{"compound": "SnBa4S5", "space_group": "I4/m, #87", "method": "PET-OMat-S (machine-learned potential)", "volume [Å³ per atom]": 32.0}
{"compound": "SrRu2O6", "space_group": "P-31m", "system": "(10-11) surface, 13.5 Å film", "method": "r²SCAN", "surface energy [J/m²]": 0.63}
{"compound": "In2PdPt2Zr3Mg(010) surface", "space_group": "Amm2, #38", "system": "6.5 Å thick film", "method": "HSE06", "remark": "doubtful: it includes the strain energy of another functional's geometry", "surface energy [J/m²]": 1.82}
{"compound": "Bi6AuPd(11-20) surface", "space_group": "R-3, #148", "system": "10.5 Å thick film", "method": "PBEsol", "work function [eV]": 4.07}
{"compound": "CdMgTe2", "space_group": "Pmn21, #31", "method": "MS2", "theoretical smallest direct gap [eV]": 1.813}
{"compound": "BaScAs", "space_group": "P4/nmm", "system": "(101) surface, 11.9 Å film", "method": "BEEF-vdW", "density of states within about 0.2 eV of the Fermi level [states/eV per atom]": 1.189}
{"compound": "ZnAg4", "space_group": "C2/m, #12", "method": "PBEsol", "lowest optical phonon at the zone centre (negative if imaginary) [cm⁻¹]": 85.49}
{"compound": "SnLu2Te", "space_group": "I-42d, #122", "method": "r²SCAN", "energy of formation [eV per atom]": -0.56}
{"compound": "GaCo3C", "space_group": "Pm-3m, #221", "system": "S substitutional on C (S_C), on 1 of 7 sublattice sites", "method": "r²SCAN", "density of states within about 0.4 eV of the Fermi level [states/eV per atom]": 0.787}
{"compound": "CeCs2Cl6(0001) surface", "space_group": "P-3m1, #164", "system": "18.0 Å thick film", "method": "r²SCAN", "ionization potential [eV]": 7.26}
{"compound": "Cu2Y2O2SeS", "space_group": "Imma, #74", "method": "r²SCAN", "mean electron mass [electron masses]": 0.32}
{"compound": "GaFeMn2(110) surface", "space_group": "Fm-3m, #225", "system": "4.1 Å thick film", "method": "LDA", "net moment [μB per atom]": 2.22}
{"compound": "LiH2AsOF6", "space_group": "Imma, #74", "system": "Ag substitutional on Li (Ag_Li), on 1 of 4 sublattice sites", "method": "r²SCAN", "substitution energy [eV]": 4.14}
{"compound": "Sn2Zn2Rb3Cs", "space_group": "Pm, #6", "system": "Al substitutional on Zn (Al_Zn), on 1 of 8 sublattice sites", "method": "vdW-DF2", "remark": "doubtful: the moment doesn't fit the electron count, so bands are partly filled on this k-mesh", "net spin moment of the cell [μB]": 0.750, "largest spin moment on one atom [μB]": 0.040}
{"compound": "Nb2CN", "space_group": "P-6m2, #187", "system": "neutral vacant Nb site (Va_Nb) (next to 6 N), 32-atom host supercell", "method": "vdW-DF-C09", "density of states within about 0.4 eV of the Fermi level [states/eV per atom]": 0.414}
{"compound": "GeSi7", "space_group": "C2/m", "system": "P substituting for Ge, 1 in 6", "method": "PBEsol", "remark": "doubtful", "substitution energy [eV]": 0.16}
{"compound": "PtSnHfSe6", "space_group": "R3, #146", "system": "two-dimensional structure, 2-layer-thick film", "method": "rVV10", "hole mass (harmonic mean over directions) [m_e]": 0.293}
{"compound": "SrSeO3(100) surface", "space_group": "Pnma, #62", "system": "12.5 Å thick film", "method": "LDA", "remark": "doubtful: it includes the strain energy of another functional's geometry", "surface energy [J/m²]": 0.39}
{"compound": "Zn7MgS4Se4", "space_group": "P3m1, #156", "method": "PET-OMat-S (machine-learned potential)", "elastic constant C44 [GPa]": 22.31, "Poisson's ratio (Hill average)": 0.305}
{"compound": "BiGa3(0001) surface", "space_group": "P63/mmc, #194", "system": "6.9 Å thick film", "method": "LDA", "remark": "doubtful", "density of states within about 0.2 eV of the Fermi level [states/eV per atom]": 0.506}
{"compound": "Ga4In4SSe7", "space_group": "P1, #1", "method": "rVV10", "remark": "doubtful: it relaxed to a cell whose proportions differ from the given one's by over 8%", "theoretical gap between filled and empty levels [eV]": 0.034}
{"compound": "SiSe2", "space_group": "P21/c, #14", "system": "Cl substitutional on Se (Cl_Se) (site 3 of 4), on 1 of 32 sublattice sites", "method": "r2SCAN+D3(BJ)", "lattice constant a [Å]": 6.367, "lattice constant b [Å]": 16.94, "lattice constant c [Å]": 6.265, "mean distance from the doped site to its 2 nearest neighbours [Å]": 2.601, "change in volume per atom [%]": 1.494}
{"compound": "Co2MoTi3Si3", "space_group": "Amm2, #38", "method": "r²SCAN", "volume [Å³ per atom]": 13.5}
{"compound": "Ru3NbTaTi", "space_group": "P4mm, #99", "system": "neutral Ta-on-Ti antisite (Ta_Ti), 24-atom simulation cell, with respect to the elemental phases", "method": "MACE-MPA-0 (machine-learned potential)", "defect formation energy [eV]": 0.90}